DFT results

At the DFT-PBEsol level, Al3B2As5 (R3m) shows a hole effective mass (harmonic mean over directions) of 0.240 m_e.

When unstrained SiC (α, P63mc) is measured, the hole mass is 1 m_e (weighted average). According to DFT-PBE, 8H-silicon carbide (+0.8% [11̄00] uniaxial strain) has a hole effective mass (harmonic mean over directions) of 0.624 m_e, a strain energy Es of 0.933 meV per atom and a uniaxial stress (tension positive) of 3.621 GPa.